Simulation summary

formula	system	functional	remark	standard deviation over atoms of the initial-state Zn 1s shift [eV]	lowest initial-state Zn 1s binding-energy shift (relative to their mean) [eV]	highest initial-state Zn 1s binding-energy shift (relative to their mean) [eV]
amorphous-phase InGaZnO4	24 Zn atoms, defect-free, quenched sample 4	r2SCAN	not checked against measurements; a learned potential made the glass	0.28	-0.42	0.80